Simulation summary

Formula & Symmetry & Case & Theory & H-O bond distance at the defect site [Å] & H···A distance (A = nearest acceptor faced by the defect H, here O) [Å] & Total spin magnetic moment [μB] \\
\hline
O4 Si1 Zr1 & #141 & vacancy-hydrogen pair (V$_{Zr}$–H$_{i}$), charge state -3, C1 symmetry & DFT (r2SCAN) & 0.975 & 2.151 & 0 \\